Computed values

| crystal | space group | method | remark | net magnetization [μB/atom] | lab value |
|---|---|---|---|---|---|
| Ca2PdO3 | Immm | r2SCAN | - | 0.0 | - |
| B20 RuSi | - | r2SCANh | - | 0.0 | - |
| RbScS2 | P63/mmc | r2SCAN | - | 0.0 | - |
| CrPt8 | I4/mmm | r2SCAN | - | 0.3 | - |
| Ag2ZnSiTe4 | I-4 | r2SCAN+rVV10 | - | 0.0 | - |
| NaLiBeF4 | Pnma | r2SCAN | - | 0.0 | - |
| double perovskite Ca2FeWO6 | P21/c | r2SCANh | - | 0.0 | - |
| CoNi3Ge4 | Pm | r2SCAN | the magnetic order is undecided | 0.0 | - |
| La2ZnO2 | I4/mmm | r2SCAN | - | 0.0 | - |
| Nb2Ni3Ga | P63/mmc | r2SCAN | - | 0.4 | - |
| NaMnCrF6 | P321 | r2SCAN+U | the magnetic order is undecided | 0.7 | NaMnCrF6 (phase not stated): saturation moment per atom 0.67 μB (4.2 K) |
| SrRuB | P4/nmm | r2SCAN+rVV10 | - | 0.0 | - |
| LuTe3 | Cmcm | optB86b-vdW | - | 0.0 | - |
| Ho4PdGa12 | Im-3m | r2SCAN | 4f moments left out | 0.0 | - |
| C2O3F2 | P212121 | r2SCAN+rVV10 | - | 0.0 | - |
| FePd2Pt2 | I4/mmm | r2SCAN | the magnetic order is undecided | 0.0 | - |
| Ho5BTe4 | C2/m | r2SCAN | 4f moments left out | 0.0 | - |
| CuPtS2 | C2/m | r2SCAN | - | 0.0 | - |
| Li2Se2 | P-1 | HSE06 | - | 0.0 | - |
| Mn5Si | C2/m | r2SCAN | - | 0.0 | - |
| C54 TiGe2 | Fddd | r2SCAN | - | 0.0 | - |
| Fe3NiAs8 | P2/m | r2SCAN | the magnetic order is undecided | 0.0 | - |
| Gd5Te7 | C2/m | r2SCAN | the magnetic order is undecided | 0.6 | - |
| ZrMnIr | Imma | r2SCAN | - | 0.0 | - |